Computed values

crystal, space group, method, remark, formation energy [eV/atom]
NbAlBi, "Cc, #9", LDA, doubtful: it includes the strain energy of another functional's geometry, 0.1
In4TeSeS2, P3m1, PET-MAD-S 1.6+D3(BJ) (machine-learned potential), -, -0.6
GaBNAs, "P3m1, #156", rev-vdW-DF2, -, 0.3
LaB3C3, "R3m, #160", LDA, -, -0.1
KLaHf2O6, P4/mmm, r²SCAN+rVV10, doubtful: it includes the strain energy of another functional's geometry, -3.7
ordered Ta0.5Nb0.5N, "Imm2, #44", GGA-PBEsol, -, -1.3
Sr2CaZr2O7, I4mm, r²SCAN, doubtful: it includes the strain energy of another functional's geometry, -3.5
SnSi5Ge6, "P3m1, #156", r²SCAN, doubtful: it includes the strain energy of another functional's geometry, 0.1
AuSbS2, P4mm, PBE+D3(BJ), doubtful, -0.1
Fe2MnNi, "P4/mmm, #123", MACE-MPA-0 (machine-learned potential), -, 0.0
BaPbSn2O6, "I4mm, #107", PW91, doubtful: it includes the strain energy of another functional's geometry, -1.8
NbTiGe2, "Cmmm, #65", r²SCAN+rVV10, doubtful: it includes the strain energy of another functional's geometry, -0.4